Computed values

Task: estimate the DFT (r2SCAN) result for YPtCuAl2 (I4mm).
Answer: bulk modulus K 117 GPa